Relaxed structures from a DFT study of a Si vacancy near the interface of HfO2/SiO2 on Si(001)

They can include metastable forms and reference structures, such as a clean host or a free molecule. Learned potentials proposed many of the starting structures, and made any amorphous part.

A periodic cell (H4Hf33O130Si121, charge -4), relaxed in r2SCAN:
288
Lattice="10.8885 0 0 0 10.8885 0 1.0762 -0.3654 37.9438" pbc="T T T"
O 2.907 2.68 0.163
O 8.375 8.075 0.223
Si 4.083 3.809 0.322
Si 9.521 9.229 0.301
Si 2.063 7.004 0.392
Si 1.644 1.687 0.453
Si 7.261 6.933 0.541
Si 4.162 9.342 0.462
Si 7.551 1.76 0.596
Si 9.224 3.542 0.641
Si 0.308 8.103 1.577
Si 2.878 0 1.658
Si 8.529 -0.018 1.74
Si 5.718 2.729 1.699
Si 3.078 5.421 1.75
Si 8.375 5.351 1.849
Si 5.689 8.15 1.79
Si 0.151 2.73 1.881
Si 4.323 1.31 3.035
Si 1.612 4.114 3.107
Si 9.873 6.753 3.059
Si 1.591 9.476 3.055
Si 7.092 9.533 3.087
Si 9.829 1.26 3.219
Si 6.964 4.076 3.192
Si 4.388 6.763 3.173
Si 2.973 2.69 4.41
Si 8.466 8.128 4.403
Si 8.39 2.675 4.46
Si 0.326 5.461 4.526
Si 2.972 8.137 4.469
Si 0.301 10.799 4.522
Si 5.669 10.822 4.463
Si 5.687 5.431 4.585
Si 1.654 1.317 5.828
Si 7.024 1.325 5.798
Si 4.265 4.045 5.84
Si 9.782 4.06 5.79
Si 7.1 6.832 5.839
Si 9.801 9.455 5.835
Si 1.727 6.765 5.933
Si 4.371 9.407 5.902
Si 8.398 -0.032 7.125
Si 0.247 2.702 7.146
Si 5.682 2.714 7.137
Si 3.004 -0.046 7.204
Si 8.412 5.414 7.162
Si 0.28 8.111 7.207
Si 3.165 5.46 7.367
Si 5.679 7.964 7.355
Si 4.323 1.395 8.535
Si 9.696 1.384 8.473
Si 1.586 4.12 8.47
Si 6.794 4.295 8.469
Si 9.735 6.806 8.547
Si 7.033 9.534 8.485
Si 1.686 9.419 8.565
Si 4.976 6.157 9.198
Si 11.074 -0.036 9.816
Si 2.946 2.816 9.845
Si 8.234 2.818 9.78
Si 5.688 0.019 9.861
Si 11.109 5.454 9.875
Si 3.159 7.979 9.896
Si 8.34 8.19 9.887
Si 1.519 1.423 11.046
Si 4.3 4.361 11.048
Si 6.721 6.854 10.982
Si 9.61 4.136 11.14
Si 6.979 1.433 11.244
Si 1.564 6.867 11.224
Si 4.313 9.564 11.209
Si 9.671 9.578 11.244
Si 2.908 0.134 12.376
Si 10.992 2.705 12.391
Si 8.16 5.537 12.397
Si 5.583 2.874 12.5
Si 2.919 5.533 12.589
Si 5.67 8.226 12.61
Si 11.053 8.215 12.553
Si 8.285 0.024 12.663
Si 1.456 4.085 13.686
Si 1.62 9.642 13.72
Si 4.23 1.419 13.84
Si 9.589 6.853 13.81
Si 9.742 1.373 13.906
Si 6.936 4.187 13.927
Si 4.218 6.96 14.02
Si 6.965 9.542 14.139
Si 2.568 2.568 15.029
Si 10.813 5.241 14.976
Si 0.522 0.224 15.141
Si 8.636 3.03 15.114
Si 3.252 8.826 15.179
Si 5.044 10.495 15.171
Si 5.809 5.806 15.288
Si 8.193 7.888 15.432
O 1.547 1.416 15.598
O 9.738 4.148 15.629
O 7.011 6.811 15.76
H 0.674 5.933 16.052
O 8.049 2.279 16.445
O 3.015 3.379 16.372
O 11.158 10.283 16.543
H 5.295 0.052 16.575
O 2.461 8.694 16.649
O 5.119 5.404 16.714
O 8.895 8.114 16.917
Si 1.256 9.395 17.502
Si 2.549 3.425 17.92
Si 7.812 2.737 17.978
O 6.416 3.554 17.989
O 1.024 4.017 18.037
O 9.996 5.94 17.976
Si 5.275 4.69 18.145
Si 9.762 7.533 18.175
O 11.204 8.272 18.189
O 9.19 3.486 18.438
O 2.637 1.937 18.521
O 3.772 4.257 18.615
Si 10.456 4.516 18.62
O 1.942 10.298 18.652
O 7.486 1.46 18.885
O 5.886 5.632 19.312
Si 2.052 0.794 19.489
O 9.003 7.773 19.613
O 11.436 1.293 19.864
O 6.652 10.069 19.925
Si 7.538 0.522 20.192
O 10.665 4.735 20.194
O 9.133 0.224 20.394
O 2.936 0.62 20.816
Si 6.333 5.226 20.826
Si 10.376 1.02 21.031
O 7.78 4.546 21.034
Si 9.179 8 21.224
O 4.09 8.186 21.227
Hf 5.921 8.858 21.293
O 5.255 4.155 21.431
O 7.076 1.215 21.565
O 3.216 5.75 21.573
O 6.326 6.67 21.579
O 10.371 8.926 21.609
O 9.994 2.406 21.85
Hf 9.652 4.455 21.807
O 7.835 8.563 22.024
O 2.804 3.166 22.136
O 9.297 6.571 22.055
O 1.625 7.748 22.1
Si 3.842 4.388 22.158
Si 3.129 7.267 22.155
O 11.03 0.271 22.31
O 5.307 10.278 22.579
Hf 3.167 0.989 22.751
O 11.231 4.788 23.101
Hf 0.765 9.221 23.108
O 2.624 9.989 23.28
Hf 7.569 6.698 23.352
Hf 6.596 0.922 23.476
O 4.872 1.982 23.512
O 1.591 1.796 23.699
O 3.804 4.621 23.822
O 6.422 5.072 23.823
O 3.627 7.283 23.754
Hf 10.431 1.538 23.93
O 8.812 4.883 23.933
O 8.398 2.046 23.969
Hf 1.82 3.82 24.102
O 5.996 7.716 24.193
Hf 4.631 9.328 24.41
O 11.459 7.827 24.626
Hf 10.404 6.028 24.684
O 10.666 10.638 24.749
O 8.778 7.457 24.784
O 6.539 10.232 24.759
Hf 4.979 5.996 24.941
Hf 7.442 3.647 25.01
O 3.78 0.373 25.077
O 10.988 3.054 25.229
O 1.368 5.468 25.373
O 6.517 1.766 25.477
Hf 4.487 2.264 25.66
O 2.664 3.073 25.866
O 5.534 4.08 25.948
O 3.377 8.691 25.879
Hf 1.981 7.275 26.113
O 6.715 6.291 26.321
O 3.696 6.09 26.5
O 8.621 9.75 26.547
O 9.889 6.027 26.606
Hf 6.599 10.626 26.731
Hf 8.332 7.638 26.787
Hf 10.484 10.431 26.786
O 1.55 0.78 26.915
O 7.979 3.763 26.896
Hf 3.132 10.407 26.918
O 9.971 1.475 27.049
O 1.171 9.091 26.97
Hf 0.956 2.687 27.121
O 4.693 1.118 27.367
O 6.669 8.738 27.618
Hf 6.515 4.972 27.869
O 1.818 6.815 28.131
O 9.935 7.917 28.114
O 7.251 1.145 28.16
O 10.388 3.899 28.214
Hf 8.85 2.484 28.349
O 2.253 3.759 28.331
O 4.893 3.789 28.524
Hf 3.389 5.453 28.489
O 8.056 6.121 28.564
Hf 9.991 5.848 28.746
O 5.201 6.447 28.831
O 2.779 9.659 28.897
O 10.582 10.343 28.917
Hf 11.675 8.527 29.018
Hf 5.591 1.93 29.13
O 0.924 1.868 29.415
O 7.286 3.47 29.4
Hf 5.804 8.349 29.369
O 5.403 10.472 29.582
O 3.754 1.504 29.934
Hf 2.371 2.959 30.209
O 11.039 6.942 30.191
O 9.248 1.873 30.272
O 2.901 5.126 30.389
O 7.378 8.168 30.427
Hf 3.625 10.356 30.512
Hf 10.882 0.502 30.597
O 9.545 4.635 30.796
O 4.463 8.501 30.941
O 0.904 9.374 30.933
O 5.858 2.52 31.252
Hf 7.916 3.239 31.368
O 1.963 0.853 31.634
O 1.08 3.693 31.681
Si 10.591 4.486 32.003
Si 7.712 8.415 31.979
O 3.52 3.392 32.095
O 7.108 4.936 32.115
Hf 11.165 7.86 32.156
O 9.884 0.12 32.319
O 2.411 7.216 32.273
O 9.175 7.877 32.276
O 7.458 9.973 32.325
Si 4.851 2.608 32.527
Hf 2.52 5.186 32.456
O 7.811 1.731 32.661
O 11.244 5.805 32.666
O 3.237 9.84 32.731
O 6.524 7.603 32.834
Si 8.407 0.267 32.938
O 4.279 1.131 32.927
Si 2.77 0.476 33.008
O 4.756 5.946 32.967
Hf 4.079 7.955 32.959
O 9.818 3.565 33.128
Si 6.403 5.94 33.13
O 5.453 3.315 33.878
O 11.224 8.7 33.972
O 1.955 0.769 34.342
O 2.47 5.193 34.431
O 8.263 0.063 34.565
O 7.213 5.823 34.552
Si 10.019 3.42 34.774
O 3.441 7.615 34.838
O 11.54 2.861 35.137
O 8.822 2.492 35.308
O 9.666 4.892 35.334
O 9.289 7.442 35.292
O 3.511 2.529 35.375
Si 5.136 2.79 35.402
Si 10.791 8.112 35.397
Si 1.989 1.929 35.483
Si 8.512 6.038 35.517
Si 2.481 6.441 35.455
Si 7.833 1.231 35.591
O 6.221 1.562 35.55
O 11.858 6.953 35.766
O 10.849 9.191 36.645
O 5.47 3.781 36.657
O 1.91 1.22 36.941
O 2.917 5.865 36.917
O 7.9 5.965 37.022
O 8.176 0.756 37.088
H 5.887 9.557 37.197
H 10.777 3.606 37.255
O 4.169 7.837 37.906

A periodic cell (H4Hf33O130Si121, charge -4), relaxed in r2SCAN:
288
Lattice="10.8885 0 0 0 10.8885 0 1.0762 -0.3654 37.9438" pbc="T T T"
O 2.823 2.779 0.161
O 8.276 8.157 0.211
Si 4.003 3.904 0.314
Si 9.432 9.301 0.289
Si 1.965 7.095 0.403
Si 1.57 1.773 0.452
Si 7.162 7.014 0.525
Si 4.059 9.445 0.471
Si 7.47 1.838 0.608
Si 9.138 3.625 0.651
Si 0.193 8.177 1.587
Si 2.798 0.116 1.68
Si 8.452 0.056 1.741
Si 5.634 2.834 1.693
Si 2.995 5.514 1.75
Si 8.258 5.434 1.843
Si 5.592 8.237 1.776
Si 0.072 2.807 1.878
Si 1.498 9.563 3.033
Si 4.229 1.467 3.051
Si 1.519 4.21 3.103
Si 9.713 6.846 3.064
Si 6.992 9.624 3.08
Si 9.752 1.335 3.219
Si 6.874 4.159 3.214
Si 4.305 6.848 3.173
Si 5.592 0.083 4.418
Si 2.877 8.229 4.437
Si 0.223 -0.014 4.516
Si 8.311 2.75 4.468
Si 2.896 2.853 4.47
Si 0.166 5.532 4.474
Si 8.304 8.206 4.452
Si 5.593 5.522 4.611
Si 1.569 1.421 5.808
Si 6.935 1.429 5.82
Si 9.674 4.141 5.814
Si 1.528 6.863 5.821
Si 9.688 9.544 5.814
Si 4.274 9.588 5.801
Si 6.913 6.921 5.948
Si 4.171 4.245 5.96
Si 8.325 0.037 7.127
Si 11.065 2.762 7.147
Si 2.907 0.042 7.161
Si 5.587 2.805 7.182
Si 8.324 5.503 7.207
Si 11.07 8.211 7.162
Si 2.891 5.724 7.373
Si 5.428 8.211 7.357
Si 9.725 1.349 8.48
Si 4.307 1.375 8.532
Si 1.552 4.138 8.477
Si 9.755 6.817 8.546
Si 1.765 9.336 8.475
Si 7.006 9.556 8.487
Si 6.883 4.202 8.565
Si 3.636 7.472 9.195
Si 8.32 2.731 9.849
Si 2.957 2.794 9.828
Si 11.155 10.766 9.751
Si 5.695 0.003 9.882
Si 11.119 5.438 9.899
Si 5.44 5.651 9.895
Si 8.358 8.172 9.866
Si 1.606 1.305 11.021
Si 1.83 6.794 10.991
Si 4.384 9.277 10.969
Si 9.715 4.049 11.18
Si 7.012 6.772 11.224
Si 9.777 9.49 11.218
Si 7.056 1.324 11.27
Si 4.357 4.085 11.274
Si 3.031 -0.09 12.237
Si 11.104 2.59 12.388
Si 0.366 8.089 12.421
Si 5.704 2.676 12.635
Si 8.379 5.418 12.559
Si 2.978 5.47 12.579
Si 5.728 8.171 12.601
Si 8.386 -0.087 12.657
Si 1.554 3.986 13.678
Si 1.716 9.545 13.672
Si 4.285 1.204 13.814
Si 9.823 6.791 13.85
Si 9.819 1.287 13.895
Si 7.032 4.078 14.002
Si 4.299 6.879 14.006
Si 7.052 9.451 14.135
Si 2.652 2.439 15.002
Si 10.967 5.137 15.028
Si 0.595 0.119 15.099
Si 8.751 2.936 15.153
Si 3.322 8.726 15.173
Si 5.128 10.362 15.194
Si 5.901 5.742 15.281
Si 8.318 7.814 15.411
O 1.604 1.316 15.578
O 9.856 4.06 15.65
O 7.149 6.711 15.709
H 0.871 5.754 16.116
O 3.096 3.254 16.348
O 8.193 2.164 16.485
O 11.228 10.172 16.497
H 5.359 -0.043 16.587
O 2.53 8.608 16.645
O 5.18 5.41 16.711
O 8.966 8.05 16.919
Si 1.323 9.317 17.488
Si 2.625 3.341 17.897
O 6.516 3.542 17.898
Si 7.891 2.69 17.984
O 1.104 3.947 18.043
O 10.075 5.878 17.969
Si 5.35 4.644 18.114
Si 9.831 7.469 18.176
O 11.274 8.205 18.196
O 2.699 1.866 18.525
O 9.263 3.433 18.467
O 3.855 4.177 18.574
Si 10.537 4.459 18.626
O 1.988 10.242 18.634
O 7.49 1.458 18.922
O 5.939 5.567 19.304
Si 2.088 0.731 19.485
O 9.061 7.716 19.607
O 0.582 1.238 19.849
O 6.672 10.046 19.938
Si 7.562 0.497 20.21
O 10.731 4.7 20.2
O 9.159 0.2 20.391
O 2.955 0.566 20.825
Si 6.361 5.188 20.829
Si 10.409 0.99 21.023
O 7.809 4.512 21.045
Si 9.211 7.967 21.217
O 4.11 8.16 21.245
Hf 5.94 8.836 21.308
O 5.276 4.127 21.438
O 7.109 1.181 21.587
O 3.236 5.725 21.582
O 6.348 6.639 21.564
O 10.388 8.909 21.608
O 10.025 2.38 21.838
Hf 9.688 4.433 21.8
O 7.86 8.53 22.008
O 2.822 3.14 22.134
O 9.327 6.544 22.057
O 1.639 7.728 22.098
Si 3.861 4.361 22.164
Si 3.141 7.242 22.164
O 11.062 0.251 22.308
O 5.32 10.263 22.585
Hf 3.181 0.972 22.756
O 11.247 4.772 23.104
Hf 0.782 9.203 23.108
Hf 7.583 6.676 23.341
O 2.645 9.965 23.291
Hf 6.609 0.903 23.491
O 4.887 1.966 23.511
O 1.608 1.782 23.707
O 3.819 4.594 23.828
O 6.433 5.059 23.828
O 3.62 7.26 23.769
Hf 10.446 1.526 23.924
O 8.826 4.865 23.933
O 8.412 2.032 23.972
Hf 1.83 3.807 24.111
O 5.997 7.705 24.154
Hf 4.628 9.315 24.409
O 11.464 7.816 24.624
Hf 10.408 6.017 24.687
O 10.671 10.63 24.748
O 8.777 7.446 24.779
O 6.529 10.216 24.777
Hf 4.987 5.988 24.941
Hf 7.455 3.635 25.009
O 3.785 0.368 25.079
O 10.995 3.042 25.227
O 1.371 5.458 25.38
O 6.526 1.759 25.482
Hf 4.492 2.267 25.655
O 2.669 3.068 25.877
O 3.38 8.687 25.885
O 5.543 4.076 25.951
Hf 1.984 7.27 26.114
O 6.7 6.309 26.32
O 3.698 6.084 26.501
O 8.617 9.755 26.543
O 9.89 6.032 26.606
Hf 6.589 -0.255 26.746
Hf 8.329 7.647 26.783
Hf 10.479 10.437 26.788
O 1.543 0.784 26.92
O 7.979 3.775 26.896
Hf 3.124 10.408 26.915
O 1.17 9.096 26.967
O 9.962 1.481 27.054
Hf 0.951 2.69 27.129
O 4.689 1.131 27.367
O 6.672 8.746 27.626
Hf 6.507 4.983 27.864
O 1.817 6.825 28.133
O 9.933 7.928 28.107
O 7.242 1.156 28.169
O 10.381 3.909 28.217
O 2.242 3.769 28.339
Hf 8.842 2.495 28.352
O 4.884 3.808 28.523
Hf 3.385 5.46 28.496
O 8.05 6.135 28.556
Hf 9.984 5.859 28.745
O 5.193 6.462 28.835
O 2.766 9.675 28.9
O 10.569 10.353 28.918
Hf 11.669 8.54 29.018
Hf 5.576 1.945 29.131
O 0.904 1.879 29.415
O 7.272 3.483 29.396
Hf 5.781 8.37 29.365
O 5.386 10.498 29.586
O 3.736 1.529 29.935
Hf 2.345 2.975 30.218
O 11.027 6.961 30.19
O 9.232 1.893 30.277
O 2.88 5.143 30.395
O 7.353 8.2 30.425
Hf 3.605 10.382 30.513
Hf 10.859 0.517 30.6
O 9.523 4.663 30.789
O 4.439 8.527 30.942
O 0.885 9.396 30.934
O 5.831 2.551 31.253
Hf 7.893 3.266 31.366
O 1.94 0.883 31.632
O 1.049 3.718 31.687
Si 10.563 4.517 32.001
Si 7.685 8.44 31.979
O 3.487 3.414 32.102
O 7.073 4.965 32.099
Hf 11.137 7.886 32.155
O 9.857 0.144 32.327
O 2.382 7.244 32.273
O 9.146 7.894 32.27
O 7.435 9.995 32.339
Si 4.824 2.637 32.527
Hf 2.494 5.214 32.462
O 7.783 1.757 32.657
O 11.218 5.833 32.668
O 3.211 9.872 32.732
O 6.49 7.628 32.825
Si 8.379 0.295 32.946
O 4.255 1.16 32.933
Si 2.744 0.509 33.01
O 4.719 5.973 32.96
Hf 4.05 7.986 32.956
O 9.773 3.609 33.125
Si 6.367 5.965 33.116
O 5.42 3.357 33.875
O 11.182 8.744 33.963
O 1.92 0.812 34.337
O 2.436 5.239 34.439
O 7.174 5.848 34.538
O 8.221 0.109 34.576
Si 9.972 3.467 34.773
O 3.408 7.66 34.836
O 11.494 2.908 35.129
O 8.773 2.542 35.304
O 9.62 4.938 35.336
O 9.243 7.486 35.278
O 3.465 2.577 35.365
Si 5.089 2.845 35.4
Si 10.742 8.162 35.388
Si 1.943 1.977 35.474
Si 8.464 6.084 35.509
Si 2.439 6.494 35.455
Si 7.783 1.282 35.594
O 6.173 1.617 35.557
O 11.814 7.008 35.76
O 5.409 3.849 36.648
O 10.783 9.245 36.633
O 1.852 1.279 36.935
O 2.866 5.939 36.929
O 7.829 6.03 37.005
O 8.117 0.822 37.098
H 5.778 9.647 37.196
H 10.688 3.684 37.261
O 4.029 7.968 37.929

A periodic cell (H4Hf33O130Si121, charge -3, net moment 1 μB), relaxed in r2SCAN:
288
Lattice="10.8885 0 0 0 10.8885 0 1.0762 -0.3654 37.9438" pbc="T T T"
O 2.901 2.685 0.127
O 8.375 8.078 0.183
Si 4.076 3.814 0.31
Si 9.512 9.241 0.285
Si 1.636 1.698 0.441
Si 2.055 7.02 0.394
Si 7.256 6.946 0.525
Si 4.157 9.349 0.453
Si 7.545 1.771 0.59
Si 9.218 3.549 0.63
Si 2.871 0.008 1.646
Si 0.299 8.117 1.571
Si 8.521 -0.011 1.729
Si 5.71 2.735 1.69
Si 3.072 5.427 1.739
Si 8.368 5.361 1.834
Si 5.686 8.159 1.78
Si 0.147 2.738 1.871
Si 4.317 1.315 3.028
Si 9.866 6.759 3.05
Si 1.588 9.485 3.05
Si 1.61 4.119 3.101
Si 7.09 9.537 3.081
Si 9.826 1.263 3.208
Si 6.962 4.082 3.181
Si 4.387 6.766 3.163
Si 2.971 2.693 4.406
Si 8.463 8.132 4.398
Si 8.388 2.679 4.452
Si 0.322 5.466 4.517
Si 2.97 8.14 4.461
Si 0.298 10.804 4.518
Si 5.666 10.826 4.456
Si 5.685 5.434 4.578
Si 1.653 1.319 5.825
Si 7.024 1.327 5.793
Si 4.265 4.047 5.836
Si 9.781 4.062 5.785
Si 7.099 6.834 5.835
Si 9.8 9.456 5.832
Si 1.725 6.766 5.926
Si 4.371 9.408 5.897
Si 8.396 -0.032 7.123
Si 0.247 2.704 7.144
Si 5.682 2.714 7.135
Si 3.005 -0.046 7.201
Si 8.413 5.415 7.158
Si 0.28 8.111 7.204
Si 3.164 5.46 7.363
Si 5.679 7.965 7.351
Si 4.326 1.393 8.535
Si 9.699 1.381 8.471
Si 1.589 4.117 8.473
Si 6.797 4.294 8.467
Si 9.737 6.804 8.547
Si 7.034 9.531 8.487
Si 1.69 9.416 8.563
Si 4.977 6.159 9.194
Si 11.079 -0.04 9.816
Si 2.951 2.812 9.849
Si 8.239 2.814 9.78
Si 5.69 0.016 9.864
Si 11.112 5.45 9.877
Si 3.163 7.972 9.899
Si 8.343 8.185 9.89
Si 6.723 6.846 10.985
Si 1.527 1.414 11.051
Si 9.618 4.126 11.144
Si 4.308 4.358 11.053
Si 6.986 1.427 11.246
Si 1.57 6.86 11.229
Si 4.316 9.557 11.214
Si 9.678 9.572 11.247
Si 2.906 0.119 12.387
Si 11.006 2.698 12.399
Si 8.163 5.523 12.397
Si 5.589 2.867 12.503
Si 2.926 5.528 12.596
Si 5.675 8.22 12.615
Si 11.061 8.208 12.56
Si 8.295 0.019 12.666
Si 1.472 4.075 13.701
Si 1.623 9.629 13.747
Si 4.241 1.405 13.838
Si 9.596 6.835 13.804
Si 9.757 1.361 13.913
Si 6.945 4.172 13.936
Si 4.222 6.958 14.029
Si 6.976 9.535 14.141
Si 2.588 2.551 15.036
Si 10.819 5.229 14.98
Si 8.653 3.016 15.12
Si 0.532 0.217 15.168
Si 3.265 8.827 15.204
Si 5.059 10.49 15.177
Si 5.818 5.801 15.283
Si 8.203 7.871 15.42
O 1.559 1.41 15.615
O 9.748 4.139 15.651
O 7.018 6.803 15.775
H 0.676 5.928 16.057
O 3.055 3.333 16.395
O 8.09 2.247 16.46
H 5.31 0.054 16.58
O 11.183 10.302 16.595
O 5.12 5.399 16.713
O 2.494 8.722 16.697
O 8.922 8.087 16.908
Si 1.277 9.404 17.544
Si 2.58 3.383 17.935
Si 7.832 2.717 17.979
O 6.439 3.54 17.967
O 1.05 3.969 18.048
O 10.031 5.914 17.992
Si 5.289 4.663 18.123
Si 9.788 7.509 18.156
O 11.221 8.262 18.212
O 9.206 3.462 18.473
O 2.685 1.91 18.576
O 3.795 4.238 18.63
Si 10.486 4.483 18.619
O 1.944 10.278 18.741
O 7.461 1.464 18.913
O 5.918 5.591 19.304
Si 2.093 0.785 19.562
O 9 7.734 19.598
O 0.599 1.324 19.939
O 6.697 10.033 19.935
Si 7.571 0.506 20.194
O 10.715 4.712 20.199
O 9.174 0.232 20.344
Si 6.39 5.179 20.802
O 2.955 0.616 20.91
Si 10.38 1.028 21.046
O 7.837 4.53 21.077
Si 9.217 7.974 21.19
Hf 6.021 8.779 21.28
O 5.295 4.147 21.445
O 6.391 6.649 21.516
O 10.407 8.916 21.535
O 7.16 1.152 21.608
O 3.28 5.741 21.702
Hf 9.74 4.453 21.826
O 9.997 2.404 21.889
O 4.16 8.221 21.888
O 7.882 8.561 22.025
O 9.336 6.57 22.062
O 2.847 3.151 22.174
Si 3.909 4.345 22.224
O 1.562 7.673 22.154
O 10.95 0.246 22.348
Si 3.027 7.174 22.38
O 5.46 10.23 22.547
Hf 3.167 1.095 22.855
Hf 0.699 9.228 23.103
O 11.299 4.78 23.157
Hf 7.598 6.631 23.322
O 2.576 9.949 23.267
O 5.036 1.963 23.449
Hf 6.638 0.823 23.497
O 1.502 1.801 23.702
O 6.472 5.018 23.835
O 3.887 4.557 23.892
Hf 10.403 1.528 23.962
O 8.398 2.005 23.995
O 8.857 4.873 23.954
O 5.891 7.615 24.034
O 3.356 7.198 24.053
Hf 4.439 9.197 24.082
Hf 1.872 3.755 24.219
O 11.462 7.825 24.644
Hf 10.453 6.014 24.726
O 10.615 10.592 24.749
O 8.732 7.464 24.778
O 6.186 10.149 24.887
O 3.706 0.371 24.973
Hf 7.484 3.604 25.012
Hf 5.047 5.947 24.995
O 10.967 3.066 25.288
O 6.558 1.683 25.513
Hf 4.474 2.281 25.524
O 1.387 5.491 25.477
O 2.651 3.033 26.015
O 5.589 4.052 25.973
Hf 2.152 7.338 26.005
O 3.698 8.811 25.997
O 6.689 6.318 26.335
O 3.765 6.06 26.524
O 8.557 9.805 26.519
O 9.79 6.02 26.607
Hf 6.746 -0.191 26.736
Hf 8.285 7.627 26.762
Hf 10.49 10.411 26.791
O 1.42 0.78 26.851
O 7.985 3.781 26.903
O 1.264 9.131 26.86
Hf 3.026 10.533 26.855
O 9.893 1.447 27.06
Hf 0.912 2.725 27.181
O 4.674 0.908 27.304
O 6.464 8.855 27.556
Hf 6.489 4.943 27.885
O 9.966 7.994 27.993
O 1.933 6.927 28.072
O 7.229 1.164 28.191
O 10.351 3.932 28.219
Hf 8.843 2.512 28.367
O 2.171 3.86 28.371
O 4.861 3.741 28.505
Hf 3.373 5.497 28.504
O 8.018 6.2 28.544
Hf 9.945 5.884 28.725
O 2.769 9.748 28.83
O 5.219 6.431 28.855
O 10.613 10.351 28.89
Hf 0.839 8.538 28.961
Hf 5.546 1.911 29.157
O 0.92 1.889 29.364
O 7.272 3.5 29.397
Hf 5.753 8.367 29.381
O 5.377 10.516 29.66
O 3.695 1.528 29.885
O 11.045 6.974 30.104
Hf 2.349 3.007 30.209
O 9.26 1.896 30.267
O 2.919 5.159 30.406
O 7.37 8.241 30.368
Hf 3.568 10.378 30.504
Hf 10.891 0.514 30.58
O 9.522 4.675 30.765
O 4.386 8.496 30.888
O 0.96 9.383 30.881
O 5.836 2.513 31.228
Hf 7.908 3.258 31.378
O 1.936 0.876 31.618
O 1.052 3.716 31.663
Si 7.709 8.431 31.934
Si 10.566 4.521 31.977
O 3.502 3.402 32.08
O 7.072 4.938 32.094
Hf 11.169 7.894 32.133
O 9.175 7.881 32.19
O 9.876 0.104 32.273
O 2.391 7.232 32.271
O 7.454 9.975 32.319
Si 4.831 2.613 32.515
Hf 2.508 5.203 32.468
O 7.809 1.728 32.627
O 11.229 5.841 32.622
O 3.205 9.852 32.708
O 6.513 7.607 32.761
Si 8.406 0.268 32.924
O 4.255 1.132 32.886
Si 2.744 0.49 32.999
O 4.735 5.967 32.958
Hf 4.054 7.972 32.959
O 9.782 3.6 33.092
Si 6.384 5.956 33.109
O 5.444 3.315 33.855
O 11.193 8.724 33.935
O 1.929 0.784 34.326
O 2.453 5.212 34.428
O 8.277 0.081 34.546
O 7.198 5.854 34.522
Si 9.999 3.444 34.752
O 3.423 7.632 34.819
O 11.524 2.882 35.091
O 9.267 7.47 35.248
O 3.497 2.538 35.334
O 8.798 2.516 35.267
O 9.651 4.92 35.296
Si 5.126 2.792 35.39
Si 10.766 8.141 35.375
O 6.212 1.561 35.516
Si 1.97 1.949 35.47
Si 8.496 6.065 35.499
Si 2.459 6.461 35.455
Si 7.827 1.244 35.577
O 11.834 6.977 35.72
O 5.465 3.784 36.636
O 10.835 9.212 36.62
O 1.892 1.245 36.922
O 2.889 5.89 36.91
O 7.888 5.985 36.997
O 8.177 0.778 37.068
H 10.759 3.601 37.234
H 5.881 9.563 37.185
O 4.167 7.842 37.888
